First-principles data

Crystal, Space group, Method, Mean Mg-site bond distance (CN = 6) [angstrom]
Mg2PbSe3, P21/m, PBEsol, 2.772